{"formula": "reaction CH* → C* + H* on Co/Si-terminated CoSi(100) precovered with 15.4 Si per nm²", "case": "in-plane cell area 1.17 nm²", "xc": "optB88-vdW//rev-vdW-DF2", "remark": "the same calculation in rev-vdW-DF2 missed its lab check on clean surfaces' barriers", "intrinsic activation energy of the surface step, from the adsorbed reactant [eV]": 2.16, "transition-state energy relative to that on the clean surface, both referenced to the gas phase [eV]": -0.63}